Calculated properties

Calculations on LaPd$_{2}$Pt$_{3}$ [P6/mmm] with r2SCAN yield a calculated density of 14.02 g/cm^3, an energy relative to the most stable decomposition products of -10 meV atom⁻¹, an E$_{coh}$ of 5.64 eV/atom and a DOS at E$_{F}$ of 0.74 per eV per atom.

With r2SCAN+rVV10, we obtain for OsGa31Sb8As24 [Cm] a calculated density of 5.56 g/cm^3, an energy relative to the most stable decomposition products of 70 meV atom⁻¹, an E$_{coh}$ of 3.41 eV/atom and a DOS at E$_{F}$ of 0.00 per eV per atom.

Calculations on La$_{27}$Pt$_{17}$Cu [P1] with r2SCAN yield a calculated density of 9.41 g/cm^3, an energy relative to the most stable decomposition products of 16 meV atom⁻¹, an E$_{coh}$ of 5.59 eV/atom and a DOS at E$_{F}$ of 0.91 per eV per atom.

With r2SCAN, we obtain for ZrTi$_{2}$ [P6/mmm] a calculated density of 5.27 g/cm^3, an energy relative to the most stable decomposition products of 33 meV atom⁻¹, an E$_{coh}$ of 4.99 eV/atom and a DOS at E$_{F}$ of 0.80 per eV per atom.

Calculations on SrBiFeTiO$_{6}$ [P2$_{1}$] with r2SCAN+U yield a calculated density of 6.67 g/cm^3 and an energy relative to the most stable decomposition products of 29 meV atom⁻¹.

Calculations on TiMo3As4 [Pm] with r2SCAN+rVV10 yield a calculated density of 8.08 g/cm^3, an energy relative to the most stable decomposition products of 20 meV atom⁻¹, an E$_{coh}$ of 4.89 eV/atom and a DOS at E$_{F}$ of 0.61 per eV per atom.

With r2SCAN, we obtain for Ti4ON3 [Pm-3m] a calculated density of 5.45 g/cm^3, an energy relative to the most stable decomposition products of 59 meV atom⁻¹, an E$_{coh}$ of 6.58 eV/atom and a DOS at E$_{F}$ of 0.47 per eV per atom.

Calculations on HfNi$_{4}$Pd [F$\bar{4}$3m] with PBEsol yield a calculated density of 11.61 g/cm^3, an energy relative to the most stable decomposition products of -29 meV atom⁻¹ and a DOS at E$_{F}$ of 1.14 per eV per atom.

With r2SCAN, we obtain for AgIrS$_{2}$ [P2$_{1}$/m] a calculated density of 7.71 g/cm^3, an energy relative to the most stable decomposition products of -3 meV atom⁻¹ and an E$_{coh}$ of 4.37 eV/atom.

With r2SCAN, we obtain for Zn$_{2}$Ga$_{2}$O$_{5}$ [P6$_{3}$/mmc] a calculated density of 5.94 g/cm^3, an energy relative to the most stable decomposition products of 88 meV atom⁻¹ and an E$_{coh}$ of 4.38 eV/atom.

With r2SCAN, we obtain for Mn$_{2}$RhSn$_{3}$ [Cmmm] a calculated density of 7.85 g/cm^3, an energy relative to the most stable decomposition products of -10 meV atom⁻¹, an E$_{coh}$ of 3.83 eV/atom and a DOS at E$_{F}$ of 0.37 per eV per atom.

With r2SCAN, we obtain for RbAg$_{4}$In$_{8}$ [I4/mmm] a calculated density of 7.78 g/cm^3, an energy relative to the most stable decomposition products of 52 meV atom⁻¹, an E$_{coh}$ of 2.50 eV/atom and a DOS at E$_{F}$ of 0.32 per eV per atom.

Calculations on half-Heusler ScAuSn [F-43m] with r2SCAN+rVV10 yield a calculated density of 8.97 g/cm^3, an energy relative to the most stable decomposition products of -158 meV atom⁻¹ and an E$_{coh}$ of 4.69 eV/atom.

With r2SCAN, we obtain for La$_{2}$Ni$_{3}$Zn [Fmmm] a calculated density of 7.19 g/cm^3, an energy relative to the most stable decomposition products of 49 meV atom⁻¹, an E$_{coh}$ of 4.16 eV/atom and a DOS at E$_{F}$ of 0.95 per eV per atom.

With r2SCAN+rVV10, we obtain for TlHg$_{3}$Se$_{2}$ [C2/m] a calculated density of 9.70 g/cm^3, an energy relative to the most stable decomposition products of 46 meV atom⁻¹ and an E$_{coh}$ of 1.87 eV/atom.

Calculations on GdMg$_{2}$Rh [Cmcm] with r2SCAN yield a calculated density of 5.93 g/cm^3, an energy relative to the most stable decomposition products of 23 meV atom⁻¹, an E$_{coh}$ of 3.67 eV/atom and a DOS at E$_{F}$ of 0.53 per eV per atom.

Calculations on SrSiF6 [R-3m] with r2SCAN yield a calculated density of 4.10 g/cm^3, an energy relative to the most stable decomposition products of -106 meV atom⁻¹ and an E$_{coh}$ of 5.28 eV/atom.

With r2SCAN, we obtain for CsHf$_{2}$(AsO$_{4}$)$_{3}$ [R$\bar{3}$c] a calculated density of 5.15 g/cm^3, an energy relative to the most stable decomposition products of -43 meV atom⁻¹ and an E$_{coh}$ of 5.43 eV/atom.

Calculations on BaIn$_{2}$Sb$_{4}$ [Pnma] with r2SCAN+rVV10 yield a calculated density of 6.22 g/cm^3, an energy relative to the most stable decomposition products of 1 meV atom⁻¹ and an E$_{coh}$ of 3.17 eV/atom. When it is measured, the density is 6.327 g/cm³ (orthorhombic, calculated from lattice parameters).

Calculations on Na$_{2}$HPO$_{3}$·5H$_{2}$O [Pmn2$_{1}$] with r2SCAN yield a calculated density of 1.73 g/cm^3, an energy relative to the most stable decomposition products of 9 meV atom⁻¹ and an E$_{coh}$ of 3.81 eV/atom.

With r2SCAN, we obtain for WBe$_{8}$Ge$_{7}$As$_{16}$ [I$\bar{4}$] a calculated density of 5.11 g/cm^3, an energy relative to the most stable decomposition products of 72 meV atom⁻¹ and an E$_{coh}$ of 3.64 eV/atom.

With r2SCAN+rVV10, we obtain for MgHg3Te4 [P-43m] a calculated density of 6.86 g/cm^3, an energy relative to the most stable decomposition products of 13 meV atom⁻¹ and an E$_{coh}$ of 2.10 eV/atom.

Calculations on Fe$_{4}$Ni$_{15}$As [C2/m] with r2SCAN yield a calculated density of 8.94 g/cm^3, an energy relative to the most stable decomposition products of 20 meV atom⁻¹, an E$_{coh}$ of 4.69 eV/atom and a DOS at E$_{F}$ of 0.63 per eV per atom.

With PBE0, we obtain for Ca7ZnZr8(BO3)16 [R-3] a calculated density of 3.74 g/cm^3 and an energy relative to the most stable decomposition products of 22 meV atom⁻¹.